Q: What does r2SCAN+U give for MnF3 in Cmmm?
A: The formation energy is -2.71 eV/atom.
Measurements on MnF3 (C2/c) find a formation enthalpy of -1071.1 kJ/mol, or -2.7753 eV/atom (298 K).